Calculated properties

Crystal	Symmetry	System	Functional	Remark	Result
ordered MoS1.5Se0.5	P3m1, #156	-	GFN1-xTB (tight binding)	doubtful: it relaxed to a cell whose proportions differ from the given one's by over 8%	second-order elastic constant C33 78.55 GPa; second-order elastic constant C44 6.76 GPa; Poisson's ratio (Voigt–Reuss–Hill average) 0.298
intermetallic Co3Ni4Sn4	P3m1, #156	-	revTPSS	-	net magnetic moment μ 0.0 Bohr magnetons per atom
Sn2O (tin oxide)	P-3m1, #164	-	RPBE	-	atomic volume 21 Å^3/atom
K2AgGaCl6 (potassium silver gallium chloride)	Fm-3m, #225	-	DFT-LDA	-	theoretical bandgap 0.5 eV
Cs2RbPb3I9	P-3m1	-	DFT-LDA	-	theoretical minimum direct band gap 0.925 eV
intermetallic TiWNb2Co8	P3m1, #156	-	GGA-PBEsol	doubtful	net magnetic moment μ 0.1 Bohr magnetons per atom
Sr3VMnO8 (strontium vanadium manganese oxide)	R3m, #160	-	PET-OMat-S (machine-learned potential)	-	Hill-averaged shear modulus GH 30.94 GPa; VRH-averaged elastic modulus E 81.87 GPa; second-order elastic constant C11 107.1 GPa; second-order elastic constant C12 47.67 GPa; second-order elastic constant C13 56.92 GPa; second-order elastic constant C33 179.1 GPa
ordered Sn0.5Ge0.5Sb2Se4	-	free-standing 2D crystal	GGA-PBE	doubtful	work function 5.6 eV